Simulation summary

## C₇H₈N₄O (space group P2₁)
rev-vdW-DF2 results
reciprocal of the direction-averaged inverse hole effective mass: 2.738 m0

## Ba₇Sb₃N₂ (space group I4/mmm)
PBEsol results
cell volume per atom: 33.9 Å^3/atom

## PtLi₇ intermetallic (space group Fm3̄m)
RPA@r2SCAN results
heat of formation: -0.14 eV atom⁻¹

## gadolinium copper fluoride (GdCuF₆) (space group R3̄m)
PBEsol results
magnetic moment: 1.12 μB per atom

## CoIn₈ intermetallic (space group P6̄2m), (0001) biaxial strain, ε∥ = +1.5%, ε⊥ = 0
r2SCAN results
mean distance to the closest neighbouring atom: 2.830 Å
shortest center-to-vertex distance in the In coordination polyhedron: 2.734 Å
distance from In to its farthest first-shell neighbor: 3.261 Å

## TiVRh intermetallic (space group P2/c), under biaxial strain of +1.5% in the (001) plane
r2SCAN results
a-axis length: 6.142 Å
unit cell dimension b: 6.291 Å
unit-cell parameter c: 9.562 Å
theoretical density: 7.663 g/cm^3
mean distance to the closest neighbouring atom: 2.549 Å
shortest center-to-vertex distance in the V coordination polyhedron: 2.514 Å

## Hf₃GeN (space group Cmcm), under biaxial strain of +0.8% in the (100) plane
r2SCAN results
distance from N to its farthest first-shell neighbor: 2.281 Å
relative change in the (100) interplanar spacing: -0.788 %

## CuGeSiP₃ (space group Cm)
PET-OMat-S (machine-learned potential) results
cell volume per atom: 18.9 Å^3/atom

## cesium silver hafnium sulfide (Cs₂Ag₂HfS₄) (space group C222)
PBEsol results
me*: 0.34 m0

## Sb₄S₂TeSeCl₄ (space group Cm)
PET-OMat-S+D3(BJ) (machine-learned potential) results
remark: doubtful: it relaxed to a cell whose proportions differ from the given one's by over 8%
heat of formation: -0.64 eV atom⁻¹

## Hf₂Sn intermetallic (space group I4/mmm), under biaxial strain of +3% in the (001) plane
r2SCAN+SOC results
cell volume per atom: 22.4 Å^3/atom

## C₄H₅N₃O₂ (space group P1)
RS-DDH results
calculated electronic band gap: 4.70 eV

## indium gallium oxide (InGaO₃) (space group C2/c)
r2SCAN results
remark: doubtful
reciprocal of the direction-averaged inverse hole effective mass: 2.568 m0

## silver samarium selenide (AgSmSe₂) (space group R3̄m), cell parameters taken from NaSmSe₂
r2SCAN results
remark: doubtful: the cells may be in different spin or electronic states, so their differences needn't come from the stated change
DOS within ~0.2 eV of EF: 1.476 states/eV per atom
⟨vF⟩: 0.951 10⁵ m/s
spin polarization around the Fermi energy: 79.02 %

## Nb₆Mo intermetallic (space group C2/m)
PET-OMat-S (machine-learned potential) results
cell volume per atom: 17.9 Å^3/atom

## yttrium nickel manganese germanide (Y₂Ni₃MnGe₄) (space group P4̄m2), under biaxial strain of -1.6% in the (001) plane
r2SCAN results
remark: doubtful
spin polarization around the Fermi energy: 8.78 %
ΔE vs. the undeformed cell: 4.821 meV atom⁻¹